Computed values

Within vdW-DF-cx, a W(Ti) center in ScTiIr (P31m) (substitution level 1/9) is found to have a density of states within about 0.4 eV of the Fermi level of 1.016 states/eV per atom.
A Fe(Ni) center (4-fold site) in spinel Ni3S4 (x_Fe = 8.33%) was studied in SCAN, where its density of states within about 0.4 eV of the Fermi level equals 0.523 states/eV per atom.
SrCa2Zn2 (I4/mmm) was studied in HSE06, where its density of states within about 0.4 eV of the Fermi level equals 0.751 states/eV per atom.
Within PBEsol, a Mn(Al)^0 center (12-fold site) in Mn2CoAl3 (P4/mmm) (supercell size: 24 atoms) is found to have a density of states within about 0.4 eV of the Fermi level of 0.660 states/eV per atom, a spin polarisation near the Fermi level of -9.32 %, a net spin moment of the cell of 19.18 μB and a largest spin moment on one atom of 2.211 μB.
Within mBEEF, a Mg(Sn)^0 center in Sr2Mg6Sn3 (P31m) (supercell size: 33 atoms) is found to have a density of states within about 0.4 eV of the Fermi level of 0.342 states/eV per atom.
A V(Cs)^0 center in CsCu4S3 (P4/mmm) (supercell size: 32 atoms) was studied in r2SCAN, where its density of states within about 0.4 eV of the Fermi level equals 0.564 states/eV per atom.
A Ga(Sn) center (11-fold site) in Sr3Sn5 (Cmcm) (substitution level 1/20) was studied in HSE06, where its density of states within about 0.4 eV of the Fermi level equals 0.351 states/eV per atom.
An Au(Cu) center in Ti4Rh5Cu (P4/mmm) (substitution level 1/4) was studied in r2SCAN, where its density of states within about 0.4 eV of the Fermi level equals 0.802 states/eV per atom.
A Mn(Mg) center (13-fold site) in Mg6YAg4 (P-6m2) (substitution level 1/18) was studied in LDA, where its density of states within about 0.4 eV of the Fermi level equals 0.479 states/eV per atom, its spin polarisation near the Fermi level equals -10.14 %, its net spin moment of the cell equals 4.077 μB and its largest spin moment on one atom equals 4.000 μB.
Within optPBE-vdW, Ru6RhAl7 (P4/mmm) is found to have a density of states within about 0.4 eV of the Fermi level of 0.718 states/eV per atom.
Within HSE03, a Ge(Ga)^0 center (5-fold site) in Ba2Zn4Ga3Ge (C222) (supercell size: 30 atoms) is found to have a density of states within about 0.4 eV of the Fermi level of 0.365 states/eV per atom.
An Al(B) center in BaAg2BSe4 (I-42m) (substitution level 1/4) was studied in r2SCAN, where its density of states within about 0.4 eV of the Fermi level equals 0.339 states/eV per atom.